DFT results

## In3Al3As2Sb4 [Cm]
N12 results
E_f: 0.0 eV/atom

## Rh2Ir5Pt [C222]
MACE-MPA-0 (machine-learned potential) results
E_f: 0.0 eV/atom

## YNi2CuGa4 [R-3m]
N12 results
remark: doubtful: it includes the strain energy of another functional's geometry
E_f: -0.5 eV/atom

## InAlSe2 [Pmn2_1]
AM05 results
E_f: -0.5 eV/atom

## Ti4MoIr5 [P4/mmm]
DFT (LDA) results
remark: doubtful: it includes the strain energy of another functional's geometry
E_f: -0.7 eV/atom

## Na2LaYS4 [P2/m]
vdW-DF2 results
E_f: -2.1 eV/atom

## CdHgSe2 [Cm]
DFT (r2SCAN) results
E_f: -0.5 eV/atom

## CoAgAl2 [Fm-3m]
PET-OMat-S (machine-learned potential) results
E_f: -0.2 eV/atom